Computed values

Task: estimate the DFT-r2SCAN result for the (112) surface of La2ZnSnO6 (P21/c).
Answer: surface energy per unit area 1.18 J/m2

Q: What does DFT-r2SCAN give for the monoclinic tungsten(IV) oxide(100) surface (P2_1/c)?
A: The E_vac − E_F is 3.88 eV.
When WO2 (P21/c) is measured, the work function is 4.95 eV.

Q: What does Boltzmann equation in PET-MAD, on a structure that the potential relaxed and DFT didn't give for BaMgPt2O6 (P-31m) (temperature: 300)?
A: The κ_C/(κ_P + κ_C) at room temperature (phonon BTE, ML potential) is 2.99 %, the four-phonon scattering fraction for heat-carrying phonons at room temperature (BTE, MLIP) is 5.4 %, the MFP below which phonons contribute 50% of κ_lat at room temperature (ML potential, BTE) is 18.1 nm, the κ_lat (a axis, 300 K, MLIP-BTE) is 9.27 W/m·K, the lattice contribution to the thermal conductivity along b at room temperature (Boltzmann transport, ML interatomic potential) is 9.27 W/m·K and the lattice thermal conductivity κ_L in the c direction at room temperature from the phonon BTE with a machine learning interatomic potential is 1.70 W/m·K.

Task: estimate the r2SCAN, from the optical spectrum result for Li4CuZnSi2 (P-4m2).
Answer: intraband plasma energy ħω_p 5.48 eV

Task: estimate the DFT-HSE06 result for HfZrO2S2 (P4mm).
Answer: V/N 13.5 Å³/atom

Q: What does DFT-r2SCAN give for RbInSn3Ge2 (Cmc21)?
A: The V/N is 30.3 Å³/atom.

Q: What does DFT-HSE06 give for 2H-AuAlO2 (P63/mmc)?
A: The calculated smallest direct band-gap energy E_g,dir is 2.59 eV and the calculated E_g^SOC is 1.73 eV.

Task: estimate the DFT-PBEsol result for Ba13Sn5Te12 (P-3m1).
Answer: net spin moment 0.00 μB per atom

Q: What does r2SCAN+rVV10 give for HgCd3Se8 (R-3) (temperature: 300)?
A: The largest principal value of the r2SCAN BTE lattice thermal conductivity tensor at room temperature is 0.88 W/m·K, the average lattice thermal conductivity κ_L at room temperature without isotope scattering (Boltzmann transport equation, r2SCAN) is 0.83 W/m·K, the relative weight of four-phonon processes in the scattering of heat-conducting phonons at room temperature (r2SCAN Boltzmann transport) is 17.4 %, the phonon MFP at 50% of cumulative κ_L at room temperature from the Boltzmann transport equation with r2SCAN is 4.1 nm, the κ_lat along the a axis at room temperature from the phonon Boltzmann equation in r2SCAN is 0.80 W/m·K and the b-axis κ_l at room temperature obtained by solving the BTE with the r²SCAN functional is 0.80 W/m·K.

Task: estimate the DFT-r2SCAN result for Cs4Sn2Br3Cl9 (Cmm2).
Answer: rigidity modulus 6 GPa and Young modulus 16 GPa

Task: estimate the r2SCAN, of the electrons alone, at long wavelengths result for Li2ThAs2 (P-3m1).
Answer: optical refractive index 3.118 and refractive index anisotropy (Δn) 0.521

Task: estimate the DFT-r2SCAN result for the calcium iron arsenide(10-10) surface (P-3m1).
Answer: surface energy per unit area 0.81 J/m2